Calculations on loss of a C atom from CC(O)O* to the Mo(110) surface, leaving CO2* + C* with harmonic transition-state theory on r2SCAN+rVV10//rev-vdW-DF2 (remark: the same calculation in rev-vdW-DF2 missed its lab check on barriers) yield a log10 k_f(200 °C) in s⁻¹ of 1.8, a log10 k_f(300 °C) in s⁻¹ of 4.0, a log10 k_f(400 °C) in s⁻¹ of 5.5 and a log10(k_rev/s⁻¹) at 300 °C, per site at unit coverages of -1.2.